Simulation summary

Q: What does DFT (r2SCAN) give for Si diffusion along the coincidence-site-lattice interface between Ru(0001) and N-terminated TiN(111) (periodic interface cell with 16:13 surface cells, 13.9° between the lattices, TiN strain 0.3% × 0.3%) (remark: this method missed its lab check; an idealized interface)?
A: The excess energy of Si on a substitutional site over the most favorable Si configuration there is 0.00 eV and the relative stability of the Si_Ru–V_Ru pair (energy above the most stable Si state there) is 0.76 eV.

Q: What does DFT (r2SCAN) give for Si diffusion along the coherent interface of W(001) with TiN(001) (periodic interface cell with 1:1 surface cells, 0° between the lattices, TiN strain 5.9% × 5.9%) (remark: this method missed its lab check; an idealized interface)?
A: The excess energy of Si on a substitutional site over the most favorable Si configuration there is 0.00 eV and the relative stability of the Si_W–V_W pair (energy above the most stable Si state there) is 3.09 eV.